Calculated properties

PBEsol+SOC run on UCu2Ge2 [I4/mmm], (100) surface, 4.0 Å film finished: density of states within about 0.2 eV of the Fermi energy = 1.500 states/eV per atom, maximum local spin moment = 2.109 μB, magnitude of the largest atomic orbital magnetic moment = 2.861 μB
GGA-PBEsol run on IrCo7 [No. 166], (11-20) facet, 6.3-Å-thick slab finished: density of states within about 0.2 eV of the Fermi energy = 1.265 states/eV per atom, spin polarization near the Fermi level = -52.87 %, maximum local spin moment = 1.876 μB
HSE run on CaRhN [No. 131], substitutional Al impurity at the Rh site, site fraction 1/8 (remark: doubtful: it includes the strain energy of another functional's geometry) finished: substitution energy E_sub = -0.45 eV
r²SCAN run on CuZnBi [No. 216], (110) facet, 4.4-Å-thick slab finished: mean NN distance = 2.526 Å, slab thickness between the outermost nuclei = 3.313 Å, shortest nearest-neighbor distance = 2.409 Å